Calculated properties

Compound	Space group	Case	lab value	Method	Remark	Result
Pb3CdSSe3	R3m	+2% biaxial strain in the (0001) plane, other dimensions held	-	DFT-PBE	-	electron effective mass m* 0.14 m_e
antifluorite lithium telluride	-	-	a = 6.517 Å (antifluorite), density = 3.39 g/cm³ (fluorite, X-ray)	DFT-PBEsol	-	cell length a 6.447 angstrom; crystallographic density D$_{x}$ 3.507 g/cm3; mean nearest-neighbour distance 2.792 angstrom; smallest first-neighbour distance of lithium 2.792 angstrom; longest Li–neighbour distance in the first coordination sphere 2.792 angstrom
Cu2NiSn	Amm2	-	-	SevenNet-0 (machine-learned potential)	-	softest optical mode frequency at q = 0 (negative if unstable) 64.81 cm⁻¹
Cd$_{2}$PtZn	P4/mmm	biaxial ε$_{∥}$ = -1.2%, (001) plane	-	DFT-PBEsol	-	cell length a 3.444 angstrom; unit cell dimension c 5.744 angstrom; crystallographic density D$_{x}$ 11.83 g/cm3; mean nearest-neighbour distance 2.825 angstrom; smallest first-neighbour distance of platinum 2.822 angstrom; longest Pt–neighbour distance in the first coordination sphere 2.872 angstrom
calcite-type ScBO3	R-3c	-	-	BLYP	-	computed bandgap 4.15 eV
Li3VF7	R3m	-	-	PBE+U	-	magnetic moment per atom 0.09 μB/atom
Li4AgCuAs2	R3m	-	-	PET-OMat-S (machine-learned potential)	-	softest optical mode frequency at q = 0 (negative if unstable) 55.24 cm⁻¹
zinc-blende titanium carbide	F$\bar{4}$3m	-	TiC (NaCl type, Fm-3m): density = 4.939 g/cm³	DFT-PBEsol	-	crystallographic density D$_{x}$ 3.867 g/cm3; mean nearest-neighbour distance 2.029 angstrom; cell length a 4.685 angstrom; avg. NN distance at the Ti site (4 neighbors) 2.029 angstrom
AlB2-type niobium diboride	-	biaxial ε$_{∥}$ = -1.2%, (0001) plane	-	optB88-vdW	-	electronic DOS in a window of about ±0.2 eV centered on the Fermi energy 0.372 states/eV per atom; average v$_{F}$ 7.994 10⁵ m/s; E$_{strained}$ − E$_{unstrained}$ 4.074 meV per atom; mean in-plane stress σ$_{∥}$ (positive = tensile) -5.279 GPa
trirutile lithium hexafluorotitanate	-	-1% uniaxial strain parallel to [100]	-	B3LYP	-	computed bandgap 6.82 eV
Mg$_{3}$Hg$_{3}$As$_{2}$P	P$\bar{6}$	-	-	DFT-PBE	-	crystallographic density D$_{x}$ 7.277 g/cm3; mean nearest-neighbour distance 2.800 angstrom; cell length a 7.306 angstrom; unit cell dimension c 4.223 angstrom; avg. NN distance at the Mg site (11 neighbors) 3.133 angstrom
Pb2P2O7	P21/c	+4.5% biaxial strain in the (001) plane, other dimensions held	-	DFT-PBEsol	doubtful	electron effective mass m* 1.06 m_e